amorphous In-Ga-Zn-O (In:Ga:Zn = 1:1:4), Zn atom (bonded to 4 O at 1.92 to 2.07 Å), defect-free, quenched sample 2 | DFT-r2SCAN (remark: such values missed their lab check; a learned potential made the glass) | electric quadrupole interaction constant C_Q(⁶⁷Zn): 26.2 MHz | quadrupolar asymmetry: 0.26
the gas-phase dissociative ionization e⁻ + CuCp(SMe2) → Cu(SMe2)⁺ + Cp + 2 e⁻ | PBE0-D3(BJ)//ωB97X-D3(BJ) (remark: not checked against measurements) | thermochemical onset at 0 K: 8.94 eV
gas-phase dissociative electron attachment e⁻ + W(vinyl)Cl5 → WCl5 + C2H3⁻ | B2GP-PLYP-D3(BJ)//ωB97X-D3(BJ) (remark: not checked against measurements) | thermochemical onset at 0 K: 1.02 eV
Ca-alloyed BaTiO3 perovskite with 7 Ca on the Ba sublattice per 8 formula units, one quasi-random cell, stress-free, space group Pm | r2SCAN+rVV10 (remark: not checked against measurements) | largest deviation of O from its ideal lattice site: 0.43 angstrom
monoclinic (P21/c) HfO2 with W on 12.5% of the cation sites and compensating vacancies on 6.25% of the cation sites, stress-free, one quasi-random Hf26W4O64 cell | DFT-HSE06 (remark: not checked against measurements) | shortest lattice parameter of the pseudocubic cell: 5.121 angstrom | intermediate-length cell edge in the pseudocubic setting: 5.146 angstrom | longest pseudocubic lattice constant: 5.318 angstrom
clean Al0.25Ga0.75N(10-10), reaction NH3(g) → NH2* + H* (dissociative adsorption; NH2 goes to the Ga atom and H to the N atom) at two bonded surface atoms (bare Ga and bare N), 1.29 nm² cell | r2SCAN+rVV10 (remark: one random arrangement of the alloy) | transition-state Bader charge of the reacting Ga atom: 1.68 e | transition-state Bader charge of the reacting H atom: 0.50 e
silver (#225), H interstitial (H_i), another low site, H next to 4 Ag, 1.78 Å from the nearest ideal Ag site | RPBE on rescaled r2SCAN geometries (remark: not checked against measurements) | ΔE without ZPE vs. the lowest-energy r2SCAN site (H next to 6 Ag): 0.02 eV
elementary step MoBr4(ads) + Si(ads) → MoBr3(ads) + SiBr(ads) on the Si-terminated (110) surface of Mo3Si | harmonic transition-state theory on optB88-vdW//rev-vdW-DF2 (remark: the same calculation in rev-vdW-DF2 missed its lab check on barriers; the saddle has no imaginary mode on a rigid slab; the barrier may be too low, as DFT didn't follow the whole path) | log₁₀(k1/s⁻¹), forward step, per site with θ = 1 for each adsorbed reactant, T = 200 °C: 7.9 | log₁₀(k1/s⁻¹), forward step, per site with θ = 1 for each adsorbed reactant, T = 300 °C: 8.8 | log₁₀(k1/s⁻¹), forward step, per site with θ = 1 for each adsorbed reactant, T = 400 °C: 9.4 | lg(k_rev/s⁻¹) at 300 °C, site-normalised, unit coverages: 5.5